DFT results

DFT (r2SCAN) run on rhombohedral MgNiO3 (space group R-3, No. 148), neutral oxygen vacancy, 40-site supercell, all Δμ = 0 relative to the elemental phases finished: formation energy = 2.43 eV